Calculated properties

MgCuAs (Pnma)
functional: DFT-r2SCAN
shear modulus: 43 GPa
E: 112 GPa

beta-bismuth tantalate
functional: DFT-r2SCAN
shear modulus: 59 GPa
E: 148 GPa

BaLaO(BO3) (P-6m2)
functional: DFT-r2SCAN
shear modulus: 37 GPa
E: 98 GPa

Zn3In2O6 (R3m)
functional: DFT-r2SCAN
shear modulus: 48 GPa
E: 131 GPa

NaCl-type potassium iodide
functional: r²SCAN+rVV10
shear modulus: 7 GPa
E: 18 GPa
expt.: shear modulus 6.2 GPa (cubic), Young's modulus 15.34 GPa (NaCl structure, polycrystal, 298 K, Voigt-Reuss-Hill average of single-crystal constants, from single-crystal elastic constants)

Nd2VO4(PO4) (Pc)
functional: DFT-r2SCAN
shear modulus: 53 GPa
E: 139 GPa

NiFeF6 (P-1)
functional: r²SCAN+U
shear modulus: 42 GPa
E: 93 GPa

ZrCuGe (Pnma)
functional: DFT-r2SCAN
shear modulus: 79 GPa
E: 200 GPa

double perovskite Sr2CoNbO6 (Fm-3m)
functional: r²SCAN+U
shear modulus: 117 GPa
E: 290 GPa

La2ThO5 (R-3m)
functional: DFT-r2SCAN
shear modulus: 60 GPa
E: 156 GPa

Pd2CuBe (Fm-3m)
functional: DFT-PBEsol
shear modulus: 63 GPa
E: 171 GPa

Li4HgP2 (R3m)
functional: DFT-r2SCAN
shear modulus: 35 GPa
E: 84 GPa

LiSrCuI4 (Pnma)
functional: r²SCAN+rVV10
shear modulus: 6.1 GPa
E: 16.9 GPa

CsTaB2O6 (P-62m)
functional: DFT-r2SCAN
shear modulus: 34 GPa
E: 94 GPa

barium indium niobate (Ba2InNbO6) (Fm-3m)
functional: DFT-r2SCAN
shear modulus: 87 GPa
E: 221 GPa

Na2Li2SeS (P-6m2)
functional: r²SCAN+rVV10
shear modulus: 23.4 GPa
E: 56.7 GPa

ordered Cs0.5Rb0.5N3 (P4/mbm)
functional: DFT-r2SCAN
shear modulus: 8 GPa
E: 21 GPa

CuGaGe (F-43m)
functional: DFT-r2SCAN
shear modulus: 26.7 GPa
E: 73.1 GPa

rock-salt sodium iodide
functional: r²SCAN+rVV10
shear modulus: 11 GPa
E: 28 GPa
expt.: shear modulus 8.56 GPa (rock salt, single crystal, 298 K, Hill average of single-crystal constants, ultrasonic pulse), Young's modulus 22 GPa

CdZn(CO3)2 (R-3)
functional: DFT-r2SCAN
shear modulus: 45.9 GPa
E: 122 GPa

Ga2MoO6 (P321)
functional: r²SCAN+U
shear modulus: 81 GPa
E: 215 GPa

PdCuSn2 (P-3m1)
functional: DFT-r2SCAN
shear modulus: 35.4 GPa
E: 95.4 GPa

CoNiBeSi (P4_2/mmc)
functional: DFT-r2SCAN
shear modulus: 119.1 GPa
E: 303 GPa

NaLiNiF6 (P312)
functional: r²SCAN+U
shear modulus: 21.7 GPa
E: 55.3 GPa